Calculated properties

compound & case & method & remark & result \\
\hline
pristine amorphous InGaZnO$_4$ & reaction H2O → OH* + H* (dissociative adsorption), 1.16 nm² surface cell & rev-vdW-DF2//r²SCAN+rVV10 & not checked against measurements; one patch of a glass that a learned potential made & ΔE$_{ads}$ of the pre-reaction complex (negative when bound) -1.28 eV; reaction energy relative to the separated reactants -1.27 eV; reaction energy (from the separated reactants to the product, at the best site found) -1.47 eV \\
clean strained-Ge (001) surface (2×1, +1.5% in-plane strain) & reaction SiH2Cl2(g) → SiH2Cl* + Cl* (dissociative adsorption; the two halves go to facing atoms of two dimer rows) at whichever two nearby dimer atoms give the lowest path (bare Ge and bare Ge), surface cell area 2.64 nm² & r²SCAN+rVV10 & not checked against measurements & adsorption energy of the reactant before it reacts (negative values mean binding) -0.55 eV; reaction energy relative to the separated reactants -1.20 eV; energy of the product at the best site found, relative to the separated reactants -1.56 eV \\
hydroxylated α-cristobalite SiO$_2$(101) with 4.9 single silanols per nm² & reaction O-SiH2(NEt2)* + N2O → O-SiH(NEt2)(OH)* + N2 (oxidant's insertion; following O-H* + SiH2(NEt2)2 → O-SiH2(NEt2)* + HNEt2; the grafted Si is bonded to one O of the surface), surface cell area 1.63 nm² & r²SCAN+rVV10 & not checked against measurements & adsorption energy of the reactant before it reacts (negative values mean binding) -0.26 eV; E(separated products) − E(separated reactants) -4.01 eV; energy change from the separated reactants to the separated products, at the energetically preferred site found -4.25 eV; reaction energy from separated reactants to adsorbed products, before desorption -4.20 eV; desorption energy of the gas-phase product 0.19 eV \\
H-terminated Si(110) (one H per surface Si atom) & etch step (*Si)(*SiH)SiF2 + HCl(g) → (*Si)SiClF2 + *SiH2 (HCl breaking the Si-Si chain bond; once the site has reacted with 1 HF), 1.25 nm² supercell & HSE06-D3(BJ)//r²SCAN+rVV10 with a CCSD(T) cluster correction & not checked against measurements & ΔE$_{ads}$ prior to reaction (< 0 when bound) -0.19 eV; reaction energy from separated reactants to product 0.06 eV \\
clean Al(111) surface & etch step SF6(g) → 3 F (each on 1 Al) + SF3 (near the surface, with no covalent bond to it), where the SF3 is held as a cation (SF6 breaking its S-F bond), surface unit cell of 1.10 nm² & rev-vdW-DF2//r²SCAN+rVV10 & not checked against measurements & ΔE$_{ads}$ before reaction (negative if bound) -0.18 eV; reaction energy from the separated reactants to the product -5.08 eV \\
hydroxylated monoclinic HfO$_2$(-111) with 2.3×10¹⁴ cm⁻² terminal and 2.3×10¹⁴ cm⁻² bridging OH groups & reaction O-H* + Mo(NtBu)2(NMe2)2 → O-Mo(NtBu)2(NMe2)* + HNMe2 (first ligand exchange), surface cell area 1.31 nm² & RPBE//r²SCAN+rVV10 & not checked against measurements & adsorption energy of the reactant before it reacts (negative values mean binding) 1.84 eV; E(separated products) − E(separated reactants) 1.27 eV; energy change from the separated reactants to the separated products, at the energetically preferred site found 0.06 eV; reaction energy from separated reactants to adsorbed products, before desorption 1.86 eV; desorption energy of the gas-phase product -0.59 eV \\
hydroxylated alpha-Al$_2$O$_3$ (0001) surface with 15.3 bridging OH groups per square nanometre & reaction O-H* + MoF6 → O-MoF5* + HF (first ligand exchange), surface cell area 1.37 nm² & rev-vdW-DF2//r²SCAN+rVV10 & not checked against measurements & adsorption energy of the reactant before it reacts (negative values mean binding) -0.63 eV; E(separated products) − E(separated reactants) -0.67 eV; reaction energy from separated reactants to adsorbed products, before desorption -1.32 eV; desorption energy of the gas-phase product 0.65 eV \\
clean Mo(110) surface & etch step CH3Cl(g) → CH3 (on 3 Mo) + Cl (on 3 Mo) (CH3Cl breaking its C-Cl bond), surface unit cell of 1.12 nm² & RPBE//r²SCAN+rVV10 & not checked against measurements; its electronic state is in doubt & ΔE$_{ads}$ before reaction (negative if bound) -0.01 eV \\
bare Ir(111) & reaction H2O → OH* + H* (dissociative adsorption), 1.02 nm² cell & rev-vdW-DF2//r²SCAN+rVV10 & not checked against measurements & adsorption energy of the reactant before it reacts (negative values mean binding) -0.48 eV; reaction energy relative to the separated reactants -0.04 eV; energy of the product at the best site found, relative to the separated reactants -0.10 eV \\
α-MoO$_3$ (010), clean surface & ligand transfer O* + SF4 → O-SF3* + F*, which hands F to a top Mo atom (originally bonded to 6 O), surface unit cell of 1.29 nm² & r²SCAN+rVV10 & not checked against measurements; the slab may be too thin & ΔE$_{ads}$ before reaction (negative if bound) -0.39 eV; reaction energy from the separated reactants to the product 0.22 eV; lowest reaction energy found among the sites, separated reactants to product 0.14 eV \\
monoclinic ZrO$_2$(-111) ALD starting surface with 4.5 bridging hydroxyls (OH) per nm² & reaction OH* + aniline → NHPh* + H2O (surface group's replacement), surface cell area 1.33 nm² & r²SCAN+rVV10 & not checked against measurements & adsorption energy of the reactant before it reacts (negative values mean binding) -1.43 eV \\
Si$_{0.5}$Ge$_{0.5}$(100)(2×1) with one H per dimer atom & etch step (*Ge)2(*GeH)SiH + HCl(g) → (*Ge)2SiHCl + *GeH2 (HCl breaking the Si-Ge dimer bond), one Si at the site coordinated before the step to H at 1.49 Å and Ge at 2.38, 2.39 and 2.44 Å, 1.22 nm² simulation cell & HSE06-D3(BJ)//r²SCAN+rVV10 & not checked against measurements; one random arrangement of the alloy & ΔE$_{ads}$ before reaction (negative if bound) -0.17 eV; reaction energy from the separated reactants to the product -0.85 eV \\